Calculations on hexagonal CoNiP (P-62m) with OFR2 yield a density of states within about 0.2 eV of the Fermi energy of 0.631 states/eV per atom.